Computed values

- triclinic CdIn3AsTe4 [P1, no. 1]: DFT-r2SCAN magnetic moment per atom 0.00 μB/atom
- MgB6 [Pm-3m]: DFT-r2SCAN magnetic moment per atom 0.00 μB/atom
- Mg2AuGa3 [P3m1]: DFT-r2SCAN magnetic moment per atom 0.00 μB/atom
- Hf3TiSn4O12 [Pm]: DFT-HSE06 magnetic moment per atom 0.00 μB/atom
- cubic ordered ZnTe0.25S0.75 [P-43m, no. 215]: DFT-HSE06 magnetic moment per atom 0.00 μB/atom
- tetragonal Ag3InGa2Se6 [I-4, no. 82]: DFT-r2SCAN magnetic moment per atom 0.00 μB/atom
- monoclinic HgZrS2 [C2/m, no. 12]: r2SCAN+rVV10 magnetic moment per atom 0.00 μB/atom
- Sb2P3Te9 [P21/c]: r2SCAN+rVV10 magnetic moment per atom 0.00 μB/atom
- Sr2YNbO6 [P21/c]: DFT-r2SCAN magnetic moment per atom 0.00 μB/atom
- Y4GeSe3 [I4/mmm]: DFT-r2SCAN magnetic moment per atom 0.00 μB/atom
- tetragonal CuZn2InSe4 [I-42m, no. 121]: r2SCAN+rVV10 magnetic moment per atom 0.00 μB/atom
- monoclinic MnFe4Ge3 [Pm, no. 6]: DFT-r2SCAN magnetic moment per atom 0.00 μB/atom
- cubic Na3GeTaSi3O12 [Ia-3, no. 206]: DFT-r2SCAN magnetic moment per atom 0.00 μB/atom
- rhombohedral MgNiF6 [R-3, no. 148]: DFT-r2SCAN magnetic moment per atom 0.00 μB/atom
- rhombohedral As8Se3 [R-3m, no. 166]: r2SCAN+D4 magnetic moment per atom 0.00 μB/atom
- rhombohedral La3InS6 [R-3, no. 148]: r2SCAN+rVV10 magnetic moment per atom 0.00 μB/atom